With r2SCAN+rVV10, we obtain for polar orthorhombic ZrO2 (space group 29) with cation-site Dy at 18.8% and compensating O vacancies on 4.69% of the O sublattice (0 GPa, Zr26Dy6O61 quasirandom supercell, single configuration) (remark: not checked against measurements; the polar phase is strongly distorted; a more distorted form of the stress-free polar phase is lower; 4f levels left out) a calculated band gap (counting any defect levels) of 3.89 eV.
Calculations on the etch step (*Si)2(*SiF)SiF + NH3(g) → (*Si)2(*SiF)Si(NH2) + HF(g) (NH3 replacing F) on fluorine-passivated Si(100)-2×1 surface with one fluorine atom on each dimer atom (cell area 1.18 nm²) with transition-state theory on HSE06-D3(BJ)//r2SCAN+rVV10 (remark: r2SCAN+rVV10 missed its lab check on barriers; the products lie above the transition state) yield a log10 reaction rate (s⁻¹ per free site, from gas, 1 Torr, 25 °C) of -1.7, a log10 reaction rate (s⁻¹ per free site, from gas, 1 Torr, 250 °C) of 0.0, a log10 reaction rate (s⁻¹ per free site, from gas, 1 Torr, 600 °C) of 1.0, a log₁₀[k(25 °C)/s⁻¹] for reaction from the adsorbed complex of 0.3, a log₁₀[k(250 °C)/s⁻¹] for reaction from the adsorbed complex of 5.2 and a log₁₀[k(600 °C)/s⁻¹] for reaction from the adsorbed complex of 7.8.
Calculations on SiH3Cl* → SiH2Cl* + H* on Si-terminated C54-TiSi2(111) (8.8 preadsorbed Si/nm²) (supercell area of 1.36 nm²) with RPBE//rev-vdW-DF2 yield a reverse barrier height, Eb,rev, from products at infinite separation on the surface of 1.58 eV and a transition-state energy referenced to the vapour-phase reactant of 1.26 eV.
Calculations on D022 NbPd3 in I4/mmm ((100) top surface, current along [010], single crystal with fully diffuse surfaces) with r2SCAN + a Boltzmann size-effect model (remark: not checked against measurements; its bulk resistivity comes from a calculation that missed its lab check) yield a line resistivity at 295 K (5 nm CD, aspect ratio 1) of 29.8 uOhm cm, a line resistivity at 295 K (10 nm CD, aspect ratio 1) of 21.0 uOhm cm and a line resistivity at 295 K (20 nm CD, aspect ratio 1) of 16.2 uOhm cm.
With DD-r2SCAN, we obtain for a substitutional rhenium impurity at the silicon site (ReSi) in beta-Si3N4 (total magnetic moment 1 μB for q = -2 and 0 μB for q = -3) (remark: one charge is never the lowest (negative U); such values missed their lab check) a vertical transition energy for radiative electron capture, initial charge state -2 of 1.75 eV, a vertical optical ionization energy, electron to the conduction band, initial charge state -3 of 3.46 eV, a vertical emission energy for radiative hole capture at charge state -3 of 3.50 eV and a vertical excitation energy from the VBM to the defect level, initial charge state -2 of 5.21 eV.
With PBEsol, we obtain for polar Pca2₁ orthorhombic HfO2 ((101)-oriented film under +2% epitaxial (biaxial) strain, coherent polarization switching through the tetragonal phase) (remark: the same calculation in r2SCAN+rVV10 missed its lab check; real films switch at far lower fields) an intrinsic coercive field for forward switching, from the steepest slope of the energy path of 14.2 MV/cm and an intrinsic coercive field from the maximum slope of the switching path, backward of 13.4 MV/cm.
With optB88-vdW//rev-vdW-DF2, we obtain for MoCp(CO)2(NO) adsorbed on Mo(110) (remark: the same calculation in rev-vdW-DF2 missed its lab check on binding energies; some starts fell apart, so it may be short-lived) a harmonic ΔG_ads at 200 °C, 10 Pa of -4.37 eV, a harmonic ΔG_ads at 300 °C, 10 Pa of -4.02 eV and a harmonic ΔG_ads at 400 °C, 10 Pa of -3.68 eV.
With r2SCAN, we obtain for an O vacancy with added H near the interface of amorphous HfO2 on amorphous InGaZn4O7 (2.7 Å into the amorphous InGaZn4O7 from interface 1) (remark: one site in one model; one charge is only metastable; the glass itself may hold the carrier; the passivant doesn't stay bonded at the defect; includes a wider rearrangement of the stack; the same calculation in HSE06 missed its lab check) a (+3/+1) charge transition level above the a-InGaZn4O7 VBM of 1.78 eV.
With r2SCAN+rVV10, we obtain for layered hexagonal (held flat) GaN with Lu on 16.7% of the cation sites (clamped to the wurtzite phase's (0001) plane at -1% biaxial strain, one quasi-random Ga40Lu8N48 cell) (remark: not checked against measurements) a lattice parameter a of 3.233 Å and a lattice constant c of 5.199 Å.
With r2SCAN, we obtain for an O atom (bonded to 2 Ga and 1 Zn; 2.96 Å from the defect) at interstitial H (charge -1; as a hydroxyl; nearest metals Ga at 2.4 Å, In at 2.6 Å, In at 2.8 Å, Ga at 2.8 Å and In at 2.8 Å) in underdense amorphous InGaZnO4 of density 5.53 g/cm³ (remark: such values missed their lab check; a learned potential made the glass; the structure isn't a minimum in HSE06; metals trap two of the electrons, and in HSE06 such forms are almost never as stable as charge +1; includes a lasting rearrangement of the glass) a ¹⁷O quadrupolar coupling constant C_Q of 4.61 MHz and an asymmetry parameter η of the electric field gradient tensor of 0.59.
Calculations on the reaction [C2H4O]H* + HfCl4 → [C2H4O]HfCl3* + HCl at a full inhibitor layer of ethanol (bound by EtOH → C2H5O* + ½ H2; 4.2 per nm²) on pristine Pt(111) (1.67 nm² surface unit cell, gas-phase pressure of 10 Pa) with transition-state theory on optB88-vdW//r2SCAN+rVV10 (remark: not checked against measurements; from a constrained structure, not a true saddle; the reference layer relaxed to a lower form; with estimated vibrations) yield a log10(r_net / s⁻¹) per site at 150 °C, competing reactions neglected of -0.4, a log10(r_net / s⁻¹) per site at 250 °C, competing reactions neglected of 1.9 and a log10(r_net / s⁻¹) per site at 350 °C, competing reactions neglected of 1.8.
With HSE06 on r2SCAN geometries, we obtain for a Zn atom (bonded to 4 O at 1.89 to 2.11 Å) in a-In–Ga–Zn–O with cation ratio In:Ga:Zn = 3:1:2 (pristine structure from quench run 4) (remark: such values missed their lab check; a learned potential made the glass) a nuclear quadrupole coupling constant C_Q of ⁶⁷Zn of 29.5 MHz.
Calculations on an O atom (in O4Ru; bonded to Ru, and to C of the surface) of reacted RuO4 (turned into CH3O4Ru (with CH3 from the slab, on Si)) on amorphous SiO2 surface at a coverage of 4.1 Si-CH3 groups per nm² (surface coverage 0.69 nm⁻²) with HSE06 ΔSCF on r2SCAN+rVV10 geometries (remark: not checked against measurements; one small patch, and a learned potential made the glass; other products may be lower; less sure, as electrons probably drifted into a level that the hole pulls down) yield a ΔEB(O 1s) relative to Ru-bonded O in RuO4 gas of -1.83 eV.
Calculations on one Pd adatom on free-standing graphene with an isolated C vacancy at a biaxial tensile strain of 2% with HSE06+rVV10 on r2SCAN+rVV10 geometries (remark: the same calculation in r2SCAN+rVV10 missed its lab check) yield a maximum binding energy over all sites, relative to the free atom (positive = bound) of 5.78 eV, a transition-state energy for penetration relative to the free atom of -3.12 eV, an energy at the most stable site relative to an adatom on the pristine sheet of -4.47 eV and an energy of the penetration transition state referenced to the adatom on the pristine sheet of -1.81 eV.
Calculations on a substrate-free layer, 0.56 nm thick, parallel to the (111) plane of cubic PtAl in P213 (8 atomic layers thick, inequivalent surfaces, Pt termination on top, cleaved 0.87 Å above the next Al plane, current in the [10-1] direction at 300 K) with PBEsol + non-self-consistent spin-orbit coupling on rescaled r2SCAN geometries (remark: not checked against measurements) yield a G_ball/W (ΔEF = -0.2 eV) of 2.86 G₀/nm, a G_ball/W (ΔEF = -0.1 eV) of 3.15 G₀/nm, a G_ball/W (ΔEF = +0.1 eV) of 2.22 G₀/nm and a G_ball/W (ΔEF = +0.2 eV) of 2.45 G₀/nm.
Calculations on an O vacancy near the nitrided SiO2/4H-SiC interface (polar faces) (1.5 Å into the amorphous SiO2 film, measured from interface 2 (C-polar (000-1) surface of 4H-SiC in contact with nitrided SiO2), site with 2-fold coordination to Si) with HSE06 (remark: one site in one model) yield a total spin magnetic moment (q = +2) of 0.00 μB and a closest Si–Si distance across the vacancy at charge +2 of 3.99 Å.